First-principles data

We ran r2SCAN meta-GGA on CaAgAuAl2 [Imm2] and found that its field gradient Vzz (Au) is -17.5 ×10²¹ V/m², its field gradient's asymmetry (Au) is 0.03, its quadrupole coupling size (Au) is 232 MHz and its highest NQR line (Au) is 116 MHz. When interstitial Ti in Ti3Sn7O20 [Cmmm] (in the growth that favours it most) is calculated with r²SCAN with HSE06 band edges (remark: further charges may be stable), the formation energy with Fermi level in mid gap is -0.12 eV. We ran HSE06 hybrid DFT on PtCdSbO6 [P-31c] and found that its computed band gap is 0.39 eV. We ran r2SCAN meta-GGA on AuSrBa2 [Cmcm] and found that its field gradient Vzz (Au) is -20.2 ×10²¹ V/m², its field gradient's asymmetry (Au) is 0.73, its quadrupole coupling size (Au) is 268 MHz and its highest NQR line (Au) is 145 MHz. When IrRhCr [I4mm] is calculated with r²SCAN + SOC, the magnetic anisotropy constant is 2.16 MJ/m³ and the magnetic anisotropy energy is 0.55 meV per magnetic atom. When a native O interstitial in SrZrP2O8 [P-1] (in the growth that favours it most) is calculated with r²SCAN with HSE06 band edges, the formation energy with Fermi level at valence band top (charge +2) is 1.01 eV. When S incorporated on the Cl sublattice in Pb2NbO8Se2Cl [P2_1] is calculated with r²SCAN with HSE06 band edges (remark: further charges may be stable), the relaxation energy (electron capture at charge 0) is 0.75 eV, the mean phonon energy (electron capture at charge 0) is 32 meV, the lower bound on the Huang Rhys factor (electron capture at charge 0) is 23.1, the classical barrier to nonradiative capture (electron capture at charge 0) is 0.60 eV, the emission peak if radiative (electron capture at charge 0) is 1.34 eV and the emission width at 300 K (electron capture at charge 0) is 0.49 eV. We ran HSE06 + SOC on BaLaAuTe3 [Cmcm] and found that its undoped Seebeck coefficient (a, 600 K) is 28 μV/K. We ran r²SCAN + SOC on Sr2CrRuO6 [C2/m] and found that its magnetic anisotropy constant is 0.094 MJ/m³ and its magnetic anisotropy energy is 0.035 meV per magnetic atom. When R-3m TlBiS2(0001) on P63/mmc WS2(0001) is calculated with r²SCAN+rVV10 with HSE06 band edges (remark: this method missed its lab check), the conduction offset (film less substrate) is -0.29 eV. When RuFeZr2 [P4/mmm] is calculated with r2SCAN meta-GGA, the magnon bandwidth is 369 meV and the fastest magnon speed is 42 km/s. We ran r²SCAN + SOC on Co5RhPt2 [I4mm] and found that its orbital moments (spins along c, Rh) is 0.032 μB, its orbital moments (spins along c, Pt) is 0.101 μB, its orbital moments (spins along a, Rh) is 0.055 μB and its orbital moments (spins along a, Pt) is 0.099 μB.